{"compound": "RbICl", "space_group": "#2", "system": "K-for-Rb substitution, on 1 of 10 sublattice sites", "method": "PBEsol", "substitution energy [eV]": 0.06}
{"compound": "ScLaGeO5", "space_group": "#15", "system": "Ba-for-La substitution, on 1 of 4 sublattice sites", "method": "r²SCAN", "substitution energy [eV]": 3.89}
{"compound": "Al6CuRu3", "space_group": "#5", "system": "Mn-for-Cu substitution, on 1 of 4 sublattice sites", "method": "SevenNet-0 (machine-learned potential)", "substitution energy [eV]": 0.29}
{"compound": "In3Cu8Ag", "space_group": "#156", "system": "Ge-for-In substitution (next to 3 Ag, 12 Cu and 1 In), on 1 of 9 sublattice sites", "method": "PBEsol", "substitution energy [eV]": 0.58}
{"compound": "Au12Ge", "space_group": "#204", "system": "Ga-for-Au substitution, on 1 of 24 sublattice sites", "method": "r2SCAN+rVV10+SOC", "remark": "doubtful: it includes the strain energy of another functional's geometry", "substitution energy [eV]": -0.62}
{"compound": "InCuPtMg", "space_group": "#216", "system": "Ni-for-Cu substitution, on 1 of 8 sublattice sites", "method": "r²SCAN", "substitution energy [eV]": -0.02}
{"compound": "FeNi3", "space_group": "#194", "system": "Al-for-Fe substitution, on 1 of 6 sublattice sites", "method": "PBEsol", "substitution energy [eV]": -1.30}
{"compound": "MoN", "space_group": "#156", "system": "Zr-for-Mo substitution, on 1 of 18 sublattice sites", "method": "r²SCAN", "substitution energy [eV]": -2.91}
{"compound": "TcCl3", "space_group": "#166", "system": "Fe-for-Tc substitution, on 1 of 6 sublattice sites", "method": "r2SCAN+D3(BJ)", "remark": "doubtful: the cells may be in different spin or electronic states, so their differences needn't come from the stated change", "substitution energy [eV]": 0.93}
{"compound": "In2Sc3Y2N7", "space_group": "#160", "system": "Zr-for-Sc substitution (site 3 of 3), on 1 of 9 sublattice sites", "method": "PET-MAD-S 1.6 (machine-learned potential)", "substitution energy [eV]": -0.10}
{"compound": "stannite-type SnHgCu2Se4", "system": "Mg-for-Sn substitution, on 1 of 4 sublattice sites", "method": "r2SCAN-L", "substitution energy [eV]": -1.13}
{"compound": "BiIn2Ni8", "space_group": "#123", "system": "Au-for-Ni substitution (site 2 of 3), on 1 of 32 sublattice sites", "method": "optPBE-vdW", "remark": "doubtful: it includes the strain energy of another functional's geometry", "substitution energy [eV]": 0.13}
{"compound": "β-MoSi2", "system": "Au-for-Si substitution, on 1 of 18 sublattice sites", "method": "rev-vdW-DF2", "remark": "doubtful: it includes the strain energy of another functional's geometry", "substitution energy [eV]": 1.67}
{"compound": "WTiSiC3", "space_group": "P3m1", "system": "Ge substituting for C (next to 1 Ti and 3 W), 1 in 12", "method": "HSE06", "substitution energy [eV]": 1.53}
{"compound": "ordered Mg0.5Hg0.5O", "space_group": "#166", "system": "Ca-for-Mg substitution, on 1 of 13 sublattice sites", "method": "PBEsol", "substitution energy [eV]": -0.63}
{"compound": "NbAu", "space_group": "Cmme", "system": "Mo substituting for Nb, 1 in 16", "method": "r²SCAN", "substitution energy [eV]": 0.48}
{"compound": "chalcopyrite InAgS2", "space_group": "#122", "system": "Rh-for-In substitution, on 1 of 8 sublattice sites", "method": "SevenNet-l3i5 (machine-learned potential)", "substitution energy [eV]": 2.14}
{"compound": "SnNa2Br4", "space_group": "#65", "system": "Tl-for-Sn substitution, on 1 of 4 sublattice sites", "method": "AM05", "substitution energy [eV]": 0.75}
{"compound": "CsCl-type InPd", "system": "Ru-for-Pd substitution, on 1 of 16 sublattice sites", "method": "AM05", "remark": "doubtful: it includes the strain energy of another functional's geometry", "substitution energy [eV]": 1.26}
{"compound": "BiHf4AsP2", "space_group": "#187", "system": "Ta-for-Hf substitution (3-fold site), on 1 of 16 sublattice sites", "method": "PBEsol", "substitution energy [eV]": 1.22}
{"compound": "Zn7Ir5Sr", "space_group": "#5", "system": "Cd-for-Zn substitution (next to 5 Ir, 1 Sr and 4 Zn), on 1 of 14 sublattice sites", "method": "HSE06", "remark": "doubtful: it includes the strain energy of another functional's geometry", "substitution energy [eV]": 0.57}
{"compound": "SnAgBaNaSe4", "space_group": "#82", "system": "Sr-for-Na substitution, on 1 of 4 sublattice sites", "method": "MACE-MPA-0 (machine-learned potential)", "substitution energy [eV]": -1.49}
{"compound": "InBiCu2Se4", "space_group": "#121", "system": "Sb-for-Bi substitution, on 1 of 4 sublattice sites", "method": "r2SCAN+D3(BJ)", "substitution energy [eV]": 0.56}
{"compound": "ordered PtS0.5Se0.5", "space_group": "#115", "system": "Sb-for-S substitution, on 1 of 8 sublattice sites", "method": "r²SCAN", "substitution energy [eV]": 1.91}